Calculated properties

Compound & Space group & Method & Volume [Å³ per atom] \\
\hline
Ti5HfCN5 & P3m1 & GFN1-xTB (tight binding) & 9.5 \\